First-principles data

1. 1T-HfS2, two-dimensional (2D) nanosheet, layer number N = 1: r2SCAN meta-GGA E_vac − E_VBM 6.71 eV
2. HfS2Se2Ti (P3m1): LAK computed largest eigenvalue gap in the neighborhood of the Fermi level 0.487 eV, computed E_gap (HOMO-LUMO) 0.487 eV
3. O4Rh2Zn (Fd-3m): SevenNet-l3i5 (machine-learned potential) E_form -0.90 eV atom⁻¹
4. AsIMg2 (P3m1): DFT (PBEsol) computed largest eigenvalue gap in the neighborhood of the Fermi level 1.556 eV, computed E_gap (HOMO-LUMO) 1.556 eV
5. Mg4O5Zn (Immm), (001) surface plane, 22.4-Å-thick slab: DFT (PBEsol) surface energy 2.33 J/m2
6. YSc2InGa2N6 (Cm): DFT (PBEsol) volume per atom 11.4 Å^3/atom
7. Cs2HI (P4/mbm): SCAN hole effective mass m_h* harmonically averaged over directions 3.663 m_0
8. CaCo2P2 (I4/mmm), (100) surface plane, 5.8-Å-thick slab: PET-OMat-S (machine-learned potential) surface energy 1.24 J/m2
9. orthorhombic GdO3Sc, (100) surface plane, 11.5-Å-thick slab: HSE06 hybrid DFT computed E_g 4.61 eV
10. AuCoSi2 (Pmn21), (100) surface plane, 3.5-Å-thick slab: DFT (PBE) (remark: doubtful) density of states within about 0.2 eV of the Fermi energy 0.393 states/eV per atom
11. rutile IrO2: DFT (PBEsol) density of states within about 0.4 eV of the Fermi energy 0.479 states/eV per atom
12. Ge2SSe3 (Cm): PBE+D3(BJ) mixing enthalpy with respect to Ibam GeSe2 and Ibam GeS2 2.980 meV atom⁻¹
13. Cd3S2Se (Cmc21), (110) surface plane, 18.8-Å-thick slab: DFT (PBEsol) E_vac − E_VBM 5.91 eV
14. HfS2Se2Te2Zr2 (C2), antimony replacing zirconium (site 1 of 2), 1-in-6 replacement: PET-OMAD-S (machine-learned potential) (remark: doubtful: it includes the strain energy of another functional's geometry) ΔE_sub 3.47 eV
15. CSTl2V (P-6m2), (11-20) surface plane, 3.5-Å-thick slab: MACE-MPA-0 (machine-learned potential) surface energy 0.67 J/m2
16. HfO9Pb3SnZr (Pm): MACE-MPA-0 (machine-learned potential) max. Γ phonon freq. (computed cell) 724.5 1/cm, mixing enthalpy with respect to Amm2 Pb3ZrSn2O9 and Amm2 Pb3ZrHf2O9 -1.343 meV atom⁻¹